Computed values

| Compound | Space group | System | Theory | Remark | Result |
|---|---|---|---|---|---|
| ZrSiS₀.₅Se₀.₅ | #129 | random mixed crystal | r²SCAN | - | ΔEf -1.27 eV/atom |
| Sr3CaRhO6 | R-3c | (10-11) surface, ending in O over SrCa, from the bulk band edges | HSE06 | - | electron affinity (EA) 2.13 eV |
| Zn₂Si₂SbAs₃ | #5 | antisite Si on the Zn sublattice | r²SCAN with HSE06 band edges | further charges may be stable | emission linewidth at 300 K for hole capture by the +1 charge state 0.29 eV |
| CoAs2 | P21/c | Se on As's site, site 4e at 0.35 0.63 0.13, in the growth that favours it most | r²SCAN with HSE06 band edges | - | defect formation energy E^f for a mid-gap Fermi level 0.03 eV |